Calculated properties

Neutral Zn on the Sb site (ZnSb) (8-fold site) in SrZnSb2 in I4/mmm (40-atom host supercell) was studied in DFT-r2SCAN, where its mean radial shift ⟨Δr⟩ of the defect's first neighbours (negative if inward) equals -0.086 Å and its largest displacement of a host atom equals 0.379 Å.

Within DFT-r2SCAN, ordered Ba0.5Sr0.5Ga2Te4 in C222 is found to have a V/N of 35 Å^3/atom.

A Ba substitutional on K (BaK) in ordered Rb1.5K0.5CuP in Pm (sublattice concentration 1/6) was studied in r2SCAN+D3(BJ)-ATM (remark: doubtful), where its cell spin magnetic moment equals 0.000 μB and its maximum site-projected spin moment equals 0.000 μB.

A neutral Ta vacancy (next to 1 Hf, 3 Ta and 12 V) in HfTa3V8 in P3m1 (36-atom cell, from the pure elements) was studied in DFT-PBEsol, where its energy of formation equals 5.7 eV.

A Zr substitutional on Bi (ZrBi) in rhombohedral Ba2BiTaO6 (sublattice concentration 1/4) was studied in r2SCAN+rVV10, where its ΔE_sub equals -5.2 eV.

Within TPSS, SrPdSi3 in Fmm2 is found to have a density of states within about 0.4 eV of the Fermi energy of 0.318 states/eV per atom.

Within r2SCAN+D3(BJ)-ATM, a neutral vacancy on the Mg sublattice (VMg) (site 3 of 3) in SrCa2Mg9 in R-3m (48-atom supercell, elemental reference states) is found to have an energy of formation of 1.0 eV.

Cd substituting for Cu (site 1 of 2) in Cu3BiSe4 in Pmn21 (1 in 12) was studied in r2SCAN+rVV10, where its ΔE_sub equals -0.7 eV.

Within TM, the (100) surface of V3C in Pmmn (10.4 Å film) is found to have an electron work function of 4.7 eV.

Y3Ni2Ag3 in P-62m was studied in TM, where its calculated bandgap equals 0.0 eV.

The (11-20) surface plane of ScVB4 in P6/mmm (d_slab = 4.5 Å) was studied in DFT-HSE06, where its density of states within about 0.2 eV of the Fermi energy equals 0.360 states/eV per atom.

Within SCAN+rVV10, Rh substituting for Si in Si in Ia-3 (1 in 64) is found to have a calculated energy of the lowest unoccupied state relative to the highest occupied state of 0.000 eV.